DFT results

Compound, Symmetry, Functional, Result
GdPtCu2Zn2, "Amm2, no. 38", r²SCAN+rVV10, largest atomic moment 7.12 μB; magnetisation 0.92 T; size of the spin polarisation at Fermi level 11 %; lead of parallel spins over the best other order 7 meV per magnetic atom
TlFeCl4, "I4_1/a, no. 88", r²SCAN+U+rVV10, largest atomic moment 3.91 μB; magnetisation 0.00 T; lead of parallel spins over the best other order -5 meV per magnetic atom
LaAc3Fe4O12, Im-3m, DFT-HSE06, largest atomic moment 3.94 μB; magnetisation 0.00 T; lead of parallel spins over the best other order -286 meV per magnetic atom
LiCuFe2Se4, Pc, r²SCAN+rVV10, largest atomic moment 3.44 μB; magnetisation 0.00 T; lead of parallel spins over the best other order -434 meV per magnetic atom